Pb₆Se₅ (C2/m) by HSE06 => heat of formation -0.44 eV/atom
GaCuCl₄ (I-4) by LDA => calculated E_g^dir 1.994 eV
Ba₂P (Fm-3m) by r²SCAN => second-order elastic constant C44 8.31 GPa, isotropic Poisson ratio (VRH) 0.319, polycrystalline P-wave velocity 3.327 km s⁻¹, S-wave velocity of the polycrystalline material 1.715 km s⁻¹, elastic Debye temperature θ_D 170.5 K
TlCaSbBr₂Cl₄ (C2), uniaxial strain ∥ [001]: -1.5% by r²SCAN => a 7.231 Å, b 12.32 Å, lattice parameter c 6.846 Å, ρ 3.639 g/cm3, average distance from each atom to its closest neighbor 2.768 Å, minimum first-shell distance around Sb 2.663 Å